HSE06 hybrid DFT run on B-doped Y3Ge5(0001)/Ge(111) interface (B on Ge site), 2D concentration of 1.2×10¹⁴ atoms per cm² (remark: a coarse k-mesh; an idealized interface; the same calculation in r2SCAN failed its lab check) finished: ΔΦ_Bn (doped − undoped) = 0.42 eV